Within DFT (r2SCAN), the (101) surface of LaRh2Si2 [I4/mmm] (ending in half a plane of La over Rh) is found to have an outward relaxation of surface La atoms relative to the slab center of -0.13 angstrom.
Within hybrid DFT (HSE06), a N antisite on the Al site (N_Al) in orthorhombic gallium aluminum nitride (GaAlN2) [Pmc2_1, no. 26] is found to have a (2+/+) level relative to the valence band maximum of 1.13 eV, a (2+/+) level's depth below the conduction band minimum of 3.24 eV, a (+/0) level relative to the valence band maximum of 2.21 eV and a (+/0) level's depth below the conduction band minimum of 2.17 eV.
V_F migration in orthorhombic YF3 (charge state +1) was studied in RPA+ on r²SCAN's orbitals (remark: not checked against measurements), where its migration energy for a single jump over the second-shortest distance (2.56 Å) equals 0.19 eV.
Within hybrid DFT (HSE06), a Li-for-Ca substitution (Li_Ca) in orthorhombic calcium titanium oxide (CaTi2O5) [Pbam, no. 55] (remark: further charges may be stable) is found to have a (3+/-) level relative to the valence band maximum of 1.05 eV and a (3+/-) level's depth below the conduction band minimum of 3.24 eV.
Within DFT (r2SCAN), a neutral Sr vacancy (V_Sr) in tetragonal strontium palladium fluoride (SrPdF4) [I4/mcm, no. 140] (μ_Sr at the Sr-rich limit) is found to have a formation energy before relaxation of 11.37 eV.
tetragonal tantalum molybdenum nitride (TaMoN) [P4/nmm, no. 129] was studied in DFT (r2SCAN), where its DOS at the Fermi level (SOC included) equals 0.23 per eV per atom.
Within DFT (r2SCAN), the (001) surface of Ca5Ag4Zn [P4/mmm] (ending in Ag over Ca, Ag, Ca, Ag, Ca and Zn and, on the other side, ending in Ca over Ag, Ca and Zn) is found to have an average surface energy of 0.80 J/m^2 and a mean direction-averaged surface stress (tensile positive) of 0.2 N/m.
A neutral F vacancy (V_F) in rock-salt NaF (charge state 0, unpaired electrons: 1) was studied in RPA+ on r²SCAN's orbitals (remark: not checked against measurements), where its E_f relative to half a free F2 molecule equals 7.00 eV.